Simulation summary

| formula | space group | case | method | result |
|---|---|---|---|---|
| Co1 Ir3 | I4/mmm | under uniaxial strain of +1% in the [001] direction | PBEsol | density of states within about 0.2 eV of the Fermi level 1.210 states/eV per atom; mean Fermi velocity 4.272 10⁵ m/s; spin polarisation near the Fermi level 1.09 %; largest spin moment on one atom 0.990 μB; orbital moment of the most magnetic element 0.006 μB; energy relative to the unstrained cell 1.680 meV/atom |
| Ca1 Sr4 Zn1 | P4/mmm | - | HSEsol | elastic constant C33 20.98 GPa; elastic constant C44 9.74 GPa; Poisson's ratio (Hill average) 0.290; longitudinal speed of sound in a polycrystal 2.971 km/s; transverse speed of sound in a polycrystal 1.617 km/s; elastic Debye temperature 152.5 K |